Calculated properties

lanthanum cobalt telluride (La5Co2Te2) (Cmcm, No. 63) by r2SCAN+rVV10 → cell volume per atom 28.9 A^3/atom
HoO8P2Rb3 (P-3m1, No. 164) by r2SCAN → m_n* parallel to the (001) plane 0.46 m0, electron mass parallel to the c-axis 0.48 m0